Simulation summary

Task: estimate the SevenNet-0 (machine-learned potential) result for Cs3CoBr5 (space group I4/mcm, No. 140) (+2% biaxial strain in the (001) plane, other dimensions held).
Answer: strain energy 1.935 meV per atom and average in-plane stress (tensile positive) 0.340 GPa

Q: What does PET-OMAD-S (machine-learned potential) give for InScO3 (space group C2/m, No. 12) (+1% biaxial strain in the (010) plane)?
A: The strain energy is 2.151 meV per atom and the average in-plane stress (tensile positive) is 2.736 GPa.

Task: estimate the PET-OMAD-S (machine-learned potential) result for TaW3GeSi7 (space group Cm, No. 8) (+4.5% uniaxial strain along [010], other dimensions held).
Answer: strain energy 28.48 meV per atom and σ_uniaxial (tensile > 0) 14.22 GPa

Task: estimate the PBE+D3(BJ) result for TiMoS4 (space group P-6m2, No. 187) (-3% biaxial strain in the (0001) plane).
Answer: strain energy 26.82 meV per atom and average in-plane stress (tensile positive) -8.106 GPa

Task: estimate the r2SCAN result for zinc telluride (space group P6422, No. 181) (+1.5% biaxial strain in the (0001) plane).
Answer: strain energy 2.733 meV per atom and average in-plane stress (tensile positive) 1.339 GPa

Task: estimate the LDA result for InGaAs2 (space group Cm, No. 8) (+0.8% uniaxial strain along [010]).
Answer: strain energy 0.444 meV per atom and σ_uniaxial (tensile > 0) 0.685 GPa

Task: estimate the PBEsol result for KLi4NbO5 (space group P-1, No. 2) (-1.5% biaxial strain in the (001) plane).
Answer: strain energy 3.535 meV per atom and average in-plane stress (tensile positive) -3.119 GPa

Q: What does Stillinger-Weber (force field) give for a sheet of WSeTe (+0.75% uniaxial strain along a shortest lattice vector)?
A: The strain energy is 0.615 meV per atom and the σ_2D (uniaxial, tensile positive) is 0.766 N/m.

Task: estimate the MEAM (force field) result for Fe5CoNi4 (space group P2/m, No. 10) (+1% biaxial strain in the (001) plane, other dimensions held).
Answer: strain energy 3.113 meV per atom and average in-plane stress (tensile positive) 4.191 GPa

Q: What does PBE give for a 2D sheet of Mo3Se5S (+0.75% biaxial strain in its plane)?
A: The strain energy is 1.249 meV per atom and the average in-plane stress (tensile positive) is 1.006 N/m.

Task: estimate the MACE-MPA-0 (machine-learned potential) result for rutile germanium dioxide (+2% biaxial strain in the (100) plane).
Answer: strain energy 9.048 meV per atom and average in-plane stress (tensile positive) 7.386 GPa

Task: estimate the PBE result for GeSi2O6 (space group C222) (+3% biaxial strain in the (010) plane, other dimensions held).
Answer: strain energy 21.46 meV per atom and average in-plane stress (tensile positive) 7.301 GPa

Task: estimate the PET-MAD-S 1.6 (machine-learned potential) result for WMoSi4 (space group C2/m, No. 12) (+3% uniaxial strain along [001], other dimensions held).
Answer: strain energy 13.37 meV per atom and σ_uniaxial (tensile > 0) 10.31 GPa

Task: estimate the PBE result for Sc4AlN5 (space group R-3m, No. 166) (-0.5% uniaxial strain along [11-20]).
Answer: strain energy 0.335 meV per atom and σ_uniaxial (tensile > 0) -1.813 GPa

Task: estimate the PBE+D3(BJ) result for Ga2TeSe (space group P3m1, No. 156) (-1.6% biaxial strain in the (0001) plane).
Answer: strain energy 4.723 meV per atom and average in-plane stress (tensile positive) -1.660 GPa

Q: What does PET-OMat-S (machine-learned potential) give for CuBiS2 (space group Pnma) (+1.2% biaxial strain in the (001) plane)?
A: The strain energy is 1.263 meV per atom and the average in-plane stress (tensile positive) is 0.733 GPa.

Q: What does PBE give for YSc2In2N5 (space group R-3m, No. 166) (-1.5% biaxial strain in the (0001) plane)?
A: The strain energy is 7.522 meV per atom and the average in-plane stress (tensile positive) is -6.321 GPa.

Task: estimate the MACE-MPA-0+D3(BJ) (machine-learned potential) result for cubic gallium antimonide (+2.4% biaxial strain in the (110) plane, other dimensions held).
Answer: strain energy 12.69 meV per atom and average in-plane stress (tensile positive) 2.805 GPa

Task: estimate the CHGNet 0.3.0 (machine-learned potential) result for Hf3WO8 (space group Pmmm, No. 47) (+3% biaxial strain in the (001) plane).
Answer: strain energy 16.98 meV per atom and average in-plane stress (tensile positive) 8.358 GPa

Q: What does PBEsol give for W2TeO9 (space group P4/mmm, No. 123) (-1% biaxial strain in the (001) plane)?
A: The strain energy is 5.919 meV per atom and the average in-plane stress (tensile positive) is -6.741 GPa.

Task: estimate the PET-MAD-S 1.6 (machine-learned potential) result for Ga6P5As (space group P3m1, No. 156) (+6.75% shear strain between [0001] and [1-100]).
Answer: strain energy 12.06 meV per atom and stress in shear 2.772 GPa

Task: estimate the PBEsol result for SnGeTe2 (space group R-3m, No. 166) (+4.5% shear strain between [1-100] and [0001]).
Answer: strain energy 10.73 meV per atom and stress in shear 2.727 GPa

Q: What does rigid-ion Morse (force field) give for MgZnO2 (space group P3m1) (+2.4% biaxial strain in the (0001) plane)?
A: The strain energy is 4.757 meV per atom and the average in-plane stress (tensile positive) is 1.813 GPa.

Task: estimate the rigid-ion Morse (force field) result for BaSrZr2O6 (space group Amm2, No. 38) (+1% biaxial strain in the (001) plane, other dimensions held) (remark: doubtful).
Answer: strain energy 3.749 meV per atom and average in-plane stress (tensile positive) 4.012 GPa